We ran DD-r²SCANH with spin-orbit coupling on Rb2NaYCl6 (#225) and found that its computed bandgap is 8.52 eV.

When Ir2HfSi (#63) is calculated with r2SCAN meta-GGA, the ρ is 16.06 g/cm^3, the energy above the convex hull of competing phases is 25 meV/atom, the crystal binding energy relative to isolated atoms is 7.33 eV/atom and the D(EF) is 0.57 per eV per atom.

We ran r²SCAN+U on Tl3MnO4 (#173) and found that its G-modulus is 8 GPa and its modulus of elasticity is 19 GPa.

When L21 PrAu2In is calculated with r2SCAN meta-GGA, the formation enthalpy is -0.75 eV/atom.

When the (0001) surface of SrSn3Se4 (R-3m) is calculated with r2SCAN meta-GGA, the surface energy per unit area is 0.22 J m⁻².

We ran HSE06 hybrid DFT on CdHfN2 (#156) and found that its computed minimum direct band gap is 2.16 eV and its computed E_gap with SO coupling is 2.10 eV.

When Al23B50 (#2) is calculated with r2SCAN meta-GGA, the total magnetic moment per atom is 0.00 Bohr magnetons per atom.

We ran r2SCAN meta-GGA on LaPd3Pt2 (#191) and found that its formation enthalpy is -0.67 eV/atom.